r²SCAN+SOC gives holes in Ba3Ge6O9N4 (P3) (remark: The holes are so heavy that they may hop rather than move in bands, which the calculation assumes) a Seebeck coefficient S at T = 600 K and doping concentration 1e+18 cm⁻³ of 792 μV/K, a Seebeck coefficient S at T = 600 K and doping concentration 1e+19 cm⁻³ of 594 μV/K, a Seebeck coefficient S at T = 600 K and doping concentration 1e+20 cm⁻³ of 395 μV/K and a Seebeck coefficient S at T = 600 K and doping concentration 1e+21 cm⁻³ of 192 μV/K.
r²SCAN+rVV10 predicts that Mo₂WS₆ (P-6m2) has a distance to the convex hull of 8 meV atom⁻¹, a cohesive energy E_c of 5.28 eV per atom, a density ρ of 5.62 g/cm^3 and a ΔH_f (incl. SOC) of -0.949 eV per atom.
HSE06+SOC predicts that conduction-band electrons in SnPdS₃ (C2/m) has a Seebeck coefficient S at T = 900 K and doping concentration 1e+18 cm⁻³ of -631 μV/K, a Seebeck coefficient S at T = 900 K and doping concentration 1e+19 cm⁻³ of -434 μV/K, a Seebeck coefficient S at T = 900 K and doping concentration 1e+20 cm⁻³ of -245 μV/K and a Seebeck coefficient S at T = 900 K and doping concentration 1e+21 cm⁻³ of -109 μV/K.
r²SCAN+SOC predicts that holes in calcium thiosilicate (Ca₂SiS₄) (Pnma) has a maximum power factor divided by relaxation time at 300 K of 7.5 ×10¹⁰ W/(m K² s), a maximum power factor divided by relaxation time at 600 K of 13 ×10¹⁰ W/(m K² s) and a maximum power factor divided by relaxation time at 900 K of 17 ×10¹⁰ W/(m K² s).
r2SCAN meta-GGA predicts that EuZnAsF (P4/nmm) has a mean phonon frequency of 155 cm^-1, an equivalent Debye temperature for the first phonon frequency moment of 298 K, a width of the widest forbidden frequency range between phonon bands of 17 cm^-1, a zero-point vibrational energy (ZPVE) of 28.9 meV atom⁻¹ and a specific isochoric heat capacity c_v at T = 298 K of 0.303 kJ/(kg K).
r²SCAN+U and HSE06 predicts that VTaO₄ (P2/c) has an ε_s of 21.8.
r²SCAN+rVV10 predicts that Al₂Te₅ (C2/m) (remark: without LO-TO splitting) has a highest-frequency Γ mode without LO–TO splitting of 380 cm^-1.
r²SCAN+U gives MnP₂O₇ (P-1) a Mn RMS displacement per axis at 0 K of 0.035 Å, a P RMS displacement per axis at 0 K of 0.039 Å and an O RMS displacement per axis at 0 K of 0.056 Å.
r²SCAN+SOC predicts that holes in lithium azide (LiN₃) (C2/m) has a Seebeck coefficient S at T = 900 K and doping concentration 1e+18 cm⁻³ of 823 μV/K, a Seebeck coefficient S at T = 900 K and doping concentration 1e+19 cm⁻³ of 625 μV/K, a Seebeck coefficient S at T = 900 K and doping concentration 1e+20 cm⁻³ of 428 μV/K and a Seebeck coefficient S at T = 900 K and doping concentration 1e+21 cm⁻³ of 243 μV/K.
r²SCAN+SOC gives conduction-band electrons in barium tetraphosphate (Ba₃P₄O₁₃) (P-1) a Seebeck coefficient S at T = 300 K and doping concentration 1e+18 cm⁻³ of -407 μV/K, a Seebeck coefficient S at T = 300 K and doping concentration 1e+19 cm⁻³ of -216 μV/K and a Seebeck coefficient S at T = 300 K and doping concentration 1e+20 cm⁻³ of -71 μV/K.
r2SCAN meta-GGA predicts that indium β-alumina (Al₁₁InO₁₇) (at 300 K) has a median mean free path (MFP) of heat-conducting phonons of 19 nm, a median speed of heat-carrying phonons of 4.9 km s⁻¹ and a median phonon scattering time for heat-carrying modes of 4.0 ps.
r²SCAN+U and HSE06 predicts that BaMo₂O₁₄P₃ (Cc) (remark: signs depend on the cell's orientation) has an e31 component of the piezoelectric stress tensor of -0.03 C/m², an e32 component of the piezoelectric stress tensor of -0.06 C/m², an e33 component of the piezoelectric stress tensor of 0.00 C/m² and an e35 component of the piezoelectric stress tensor of 0.11 C/m².